With transition-state theory on HSE06-D3(BJ)//r²SCAN+rVV10, we obtain for the etch step (*Ge)2(*GeH)Ge(SH) + HF(g) + HF(g) → (*Ge)2(*GeH)GeF + HF(g) + H2S(g) (HF replacing SH, with a second HF as the proton's relay) on (2×1)-reconstructed Ge(100) with SH/H-capped dimers (one of each per dimer), every SH on the same side of the row (at a site where one Ge atom starts bonded to S at 2.26, Ge at 2.45, Ge at 2.46, Ge at 2.50 Å, 1.28 nm² cell) (remark: r2SCAN+rVV10 missed its lab check on barriers; the products lie above the transition state) a log10 of the kinetic constant in s⁻¹ for the adsorbed molecule passing over the barrier at 25 °C of -4.3, a log10 of the kinetic constant in s⁻¹ for the adsorbed molecule passing over the barrier at 250 °C of 2.7 and a log10 of the kinetic constant in s⁻¹ for the adsorbed molecule passing over the barrier at 600 °C of 6.5.

Calculations on a single Ni adatom at a B step (with a triangular microfacet) of Pd(111) with transition-state theory on PBEsol (remark: the same calculation in r2SCAN+rVV10 missed its lab check on barriers) yield a k_edge per path for hopping along the step foot (T = 25 °C) of 520000 s⁻¹, a k_edge per path for hopping along the step foot (T = 100 °C) of 1.1e+07 s⁻¹, a k_edge per path for hopping along the step foot (T = 250 °C) of 3.8e+08 s⁻¹ and a k_edge per path for hopping along the step foot (T = 400 °C) of 2.7e+09 s⁻¹.

Calculations on the reaction Ru(CH2CHCHCH2)(PhEt)* → Ru(PhEt)* + CH2CHCHCH2* on Ru(10-11) (PhEt: ethylbenzene) with harmonic transition-state theory on rev-vdW-DF2 (remark: this method missed its lab check on barriers) yield a log10 kb (s⁻¹ per site, unit coverages) at 300 °C of 10.9.

With RPBE//rev-vdW-DF2, we obtain for the loss of one H atom from adsorbed CH₃C(CH₂)₂NH₂ to the Pt(111) surface, leaving CH₃C(CH)(CH₂)NH₂* and H* an activation energy from the adsorbed reactant of 1.41 eV.

Calculations on a parallel-plate capacitor of wurtzite-type AlN(0001) with both Ni(001) plates grounded (8 cation planes thick, fcc Ni strained to fit the film, abrupt single-domain model, at the interface that the polarization points away from) with r²SCAN+rVV10 (remark: not checked against measurements; the electrode is strained by up to 5.8%) yield a N(film)–Ni(electrode) contacts per unit interface area of 18.0 per nm², a d_min(N_film–Ni_electrode) of 1.93 Å, a mean interfacial bond length between film N and electrode Ni of 2.10 Å, an Al(film)–Ni(electrode) contacts per unit interface area of 18.0 per nm², a d_min(Al_film–Ni_electrode) of 2.57 Å and a mean interfacial bond length between film Al and electrode Ni of 2.68 Å.

With ωB97X-D3(BJ), we obtain for the gas-phase ligand exchange Ru(CH2CHCH2)2(cod) + SiH2Cl2 → Ru(CH2CHCH2)(cod)Cl + SiH2ClCH2CHCH2 (cod: 1,5-cyclooctadiene) a length of the reacting Ru–C bond in the first reactant of 2.17 Å, a MBO(Ru–C) for the reacting bond in the first reactant of 1.85, a Hirshfeld charge of Ru in the first reactant of 0.40 e, a R_Si–Cl (reacting bond in reactant 2) of 2.04 Å, a Mayer bond order of the second reactant's reacting silicon–chlorine bond of 1.18 and a silicon partial charge in reactant 2 (Hirshfeld scheme) of 0.35 e.

With HSE, we obtain for a Ca-on-Hf substitution neighboring an interstitial H atom (Ca_Hf–Hᵢ) in monoclinic hafnium oxide (charge 0, spin 1/2, about C1 symmetry, nucleus: Ca with 1 H at 2.18 Å and 7 O at 2.21 to 2.48 Å, part of the defect, 2.48 Å from the atom with the most spin) (remark: this charge is never the stable one) a ∫(ρ↑ − ρ↓) dV over the atom's Voronoi cell of 0.007 electrons, an integrated p spin density inside the atomic PAW sphere of 0.002 electrons and a d-projected spin magnetization within the atom's PAW sphere of 0.003 electrons.

Calculations on an interstitial W atom (Wᵢ) in monoclinic zirconia with DD-RSH-CAM yield a nearest-neighbour W–O distance, charge state -2 of 2.08 Å.

Calculations on the 19 O atoms (those within 4 Å of the defect) at an O vacancy with one H 3.6 Å away (charge -1; as H on metal; the missing O was bonded to 4 Zn; the metals nearest to the vacant site are Zn at 1.6 Å, In at 1.6 Å, Zn at 1.9 Å, Zn at 3.3 Å and Zn at 3.5 Å) in a-InGaZnO (In:Ga:Zn = 1:3:6) with r²SCAN (remark: not checked against measurements; a learned potential made the glass; metals trap two of the electrons, and in HSE06 such forms are almost never as stable as charge +1; without the cell's charged background, about 0.2 eV higher per unit of positive charge) yield a mean O 1s ΔBE (initial state, same atoms, defective minus defect-free) of -0.01 eV.

With r²SCAN, we obtain for oxygen vacancy (V_O) in the vicinity of the HfO₂/GaN(0001) interface (3.7 Å into the amorphous HfO2 from interface 1, the Ga face, (0001), of GaN against HfO2, at a site bonded to 3 Hf, Fermi level at the VBM of GaN, against O2 molecules) (remark: one site in one model; includes a wider rearrangement of the stack; not converged with the cell's size; a lower structure may be missing; not checked against measurements) a formation energy (q = +2) of -0.08 eV.

Calculations on the reaction HBr(g) → HBr(surface, split or whole) on HBr-adsorbed GaN(10-10) (surface density 6.1 HBr nm⁻², no preadsorbed species) (0.99 nm² cell) with RPBE//r²SCAN+rVV10 (remark: not checked against measurements) yield an integral reaction energy at this coverage, averaged from zero coverage of -2.18 eV and an average reaction energy from 4.1 per nm² to this coverage of -1.29 eV.

Calculations on an O atom (bonded to 3 Ga; 3.62 Å from the defect) at an O vacancy (charge +2; the missing O was bonded to 3 Ga; nearest metals Ga at 2.3 Å, Ga at 2.3 Å, Ga at 2.5 Å, Ga at 3.1 Å and Ga at 3.1 Å) in amorphous Ga₂O₃ (a-Ga₂O₃) with LAK on r²SCAN geometries (remark: such values missed their lab check; a learned potential made the glass) yield an oxygen-17 quadrupolar coupling C_Q of 3.25 MHz.

With RPBE//rev-vdW-DF2, we obtain for the H-elimination step cyclo[C(CH₃)CH₂CH₂CH₂CH]* → cyclo[C(CH₃)CH₂CH₂CHCH]* + H* on a HfN(100) slab with Hf/N termination (remark: not checked against measurements) a reaction energy E_rxn, non-interacting separate adsorbates of -0.14 eV.

With RPBE on rescaled r²SCAN geometries, we obtain for Pt2Si in I4/mmm (remark: not checked against measurements) a ballistic conductance per cross-sectional area of the bulk crystal for [110] transport at 300 K of 0.533 ×10¹⁵ S/m².

Calculations on the band of the O-H stretch of OH bonded to Hf (one mode per cell) at the reacting site after the step Hf-O-H* + GaMe3 → Hf-O-GaMe2* + CH4 (earlier: HfCl4 binds at O-H and loses Cl as HCl, then H2O replaces the grafted group's Cl with OH, releasing HCl (three times)) on (101)-oriented alpha-cristobalite SiO₂ with 4.9 Q3 Si-OH surface sites per nm² (1.6 nm² cell) with GGA-PBEsol (remark: not checked against measurements; the product may have lower forms) yield an IR intensity per cell from the dynamic dipole normal to the surface of 4.4 km/mol.

Calculations on the gas-phase dissociative electron attachment e⁻ + Ge(allyl)Me3 → Ge(allyl)Me2⁻ + CH3 with CCSD(T)//ωB97X-D3(BJ) (remark: not checked against measurements) yield a minimum energy thermochemically required for the reaction at 0 K of 1.99 eV.

Calculations on interstitial C near the nitrided SiO₂/4H-SiC(11-20) interface (0.1 Å into the amorphous SiO2 from interface 2, bonded to 1 H + 1 N + 1 Si at charge +2, bonded to 1 O + 2 Si at charge -2) with HSE (remark: one site in one model; the defect moves or rebonds away from this site; this method missed its lab check) yield a vertical charge transition level (charge +2 to +1) above the valence-band maximum of 4H-SiC of 1.14 eV, a lattice relaxation energy following the vertical +2 → +1 transition of 0.94 eV and a ΔQ (+2/+1) of 2.2 amu^½ Å.

With r²SCAN+rVV10, we obtain for antipolar Pbca-Hf₀.₇₅Zr₀.₂₅O₂ with 3.12% of the host cations replaced by calcium and 1.56% of the oxygen sites left vacant to compensate (stress-free, one quasi-random Hf23Zr8CaO63 cell) (remark: not checked against measurements) a shortest axis of the pseudocubic unit cell of 5.006 Å, an intermediate pseudocubic lattice parameter of 5.079 Å and a longest edge of the pseudocubic cell of 5.236 Å.

With binary-encounter-Bethe (BEB) theory on G0W0 levels//ωB97X-D3(BJ), we obtain for gaseous MgH(NEt2) (name: (diethylamido)hydridomagnesium) (remark: not checked against measurements) a 50 eV total electron ionisation (EI) cross-section of 17.4 Å², a 70 eV total electron ionisation (EI) cross-section of 18.0 Å², a 100 eV total electron ionisation (EI) cross-section of 17.2 Å², a 200 eV total electron ionisation (EI) cross-section of 13.3 Å², a 500 eV total electron ionisation (EI) cross-section of 7.63 Å² and a 1000 eV total electron ionisation (EI) cross-section of 4.59 Å².

With optB88-vdW//rev-vdW-DF2, we obtain for the ALD surface step NH₃* + I* → NH₂* + HI* on Mo(321) with 6.3 nm⁻² of preadsorbed I (1.11 nm² cell) (remark: the same calculation in rev-vdW-DF2 missed its lab check on clean surfaces' barriers) a ΔE‡ from the separately adsorbed reactants of 2.05 eV and a ΔETS relative to the clean surface (gas-phase reference for both) of 1.62 eV.

Calculations on an In atom (neighbours O at 2.07, 2.13, 2.14, 2.16 and 2.26 Å; nearest metal Zn at 3.09 Å; 3.61 Å from the defect) at interstitial H (charge +1; as a hydroxyl; nearest metals In at 2.5 Å, In at 2.6 Å, Zn at 2.6 Å, In at 2.7 Å and Zn at 2.7 Å) in amorphous In-Ga-Zn oxide (In:Ga:Zn = 5:1:3) with r²SCAN (remark: such values missed their lab check, which had only other elements; a learned potential made the glass) yield a ¹¹⁵In C_Q of 270 MHz and a quadrupole asymmetry parameter η of 0.78.

With DD-r²SCAN + one-dimensional multiphonon theory with HSE06 coupling, we obtain for Pt on a lattice site neighboring an interstitial C atom (Pt_Si–Cᵢ) in diamond cubic silicon (net spin 0 μB at charge 0 and 1 μB at charge -1, in a metastable form at charge 0) (remark: the same atoms are lower as another defect; a lower electronic state was found; the carrier changes its orbital on the way; from an extrapolated curve; near or past the s-wave limit, so it only shows fast capture; such values missed their lab check badly, and real capture can be far faster) a direct multiphonon-emission cross section for valence-band hole capture at 300 K, q = -1 of 3.3e-13 cm².

With rev-vdW-DF2//r²SCAN+rVV10, we obtain for the etch step (*N)3Si(NH2) + HF(g) + H2O(g) → (*N)3SiF + H2O(g) + NH3(g) (HF replacing NH2, with H2O as the proton's relay) on β-Si3N4(10-10) with 4.5 NH2 and 4.5 NH per nm² (1.32 nm² cell) (remark: r2SCAN+rVV10 missed its lab check on barriers) an energy of the transition state with respect to the infinitely separated reactants of -0.89 eV and a backward activation energy Ea,b (adsorbed products as reference) of 1.03 eV.

With GGA-PBEsol, we obtain for the Ni impurity in the coherent twin boundary (Σ3 [1-10](111) symmetric tilt) of FCC Rh (substituting for Rh, 1.33 solute atoms per nm²) (remark: the functionals differ on the solute's moment) a moment on the Ni solute atom of 0.00 μ_B.

With r²SCAN, we obtain for Ta on Hf's site in HfC in Fm-3m (remark: not checked against measurements) a solution energy of Ta relative to bulk Ta and bulk Hf of 0.35 eV.

Calculations on the reaction Ti-O + NH3 → Ti-NH2 + H-O of one molecule with one Ti-O bond in non-crystalline TiSi₂O₆ (at one 2.18 Å bond picked for a low product, with the attacked Ti bonded to 6 O, and the leaving O to 3 Ti at angles of 92° and 98° to the bond) with transition-state theory on r²SCAN+rVV10 (remark: not checked against measurements; a learned potential made the glass; other bonds change too; may be several orders of magnitude too high; the search is unsure in glasses with a metal; no tunnelling or back reaction) yield a lg r at 25 °C (reaction frequency r per bond in s⁻¹, gas uptake equilibrated at 1 bar) of -4.5.

Calculations on K diffusion by exchange with a vacancy in ScAl in Pm-3m (on Sc's site, paired with a vacancy of Sc) with optB86b-vdW on r²SCAN geometries (remark: not checked against measurements; may not be converged with the cell's size) yield an impurity–vacancy binding energy (positive if attractive) of 0.16 eV.

Calculations on strontium fluoride (SrF₂) in Fm-3m (fluorite-type structure, in tension along [111], other stresses relaxed) with r²SCAN (remark: this method missed its lab check) yield an ideal tensile strength (ITS, first local maximum in true stress) of 7.15 GPa and a σ_ideal/E of 0.083.

Calculations on Re3 cluster adsorbed on monolayer MoS₂ (lowest form found, unreacted with the surface) with rev-vdW-DF2 (remark: the same calculation in r2SCAN+rVV10 missed its lab check; the intact adatom is only metastable; rests on an intact structure that is metastable against reacting with the surface) yield an average adatom–adatom binding energy per atom of the cluster, isolated-adatom reference (positive = attractive) of 2.33 eV.

With PW6B95-D3(BJ)//ωB97X-D3(BJ), we obtain for the gas-phase ligand exchange between Hf(N(CH₃)₂)4 and SiCl₄ giving Hf(N(CH₃)₂)3Cl and SiCl₃N(CH₃)₂ (remark: not checked against measurements; a far lower saddle may exist) an activation enthalpy ΔH‡ at 298 K for the singlet pathway from isolated reactants of -66.6 kJ mol⁻¹.

Calculations on a primary knock-on gallium atom in gallium phosphide (GaP) in F-43m (bonded to 4 P, 144-atom cell at 0 K, kicked about 3° off [111], 3° from pointing at a bonded neighbour, on a line that passes 0.1 Å from the P atom 2.4 Å ahead, one trajectory after a recoil of 14.3 eV) with r²SCAN molecular dynamics yield a number of gallium vacancies remaining of 0.00, a number of phosphorus vacancies remaining of 1, a final count of defect atoms (interstitials + shifted atoms + antisites) of 2, a number of same-species replacements of 0.00 and a final distance of the primary recoil atom from its original lattice site of 0.5 Å.

Calculations on Pd diffusion by exchange with a vacancy in vanadium aluminum carbide (V₂AlC) in P6₃/mmc (on Al's site, paired with a vacancy of Al) with optB86b-vdW on r²SCAN geometries (remark: not checked against measurements; activation energies built on it missed their lab check) yield a migration barrier within the (001) plane of 0.85 eV and a maximum saddle-point energy of the dopant-moving jumps, with the lowest dopant–vacancy pair as zero of 0.85 eV.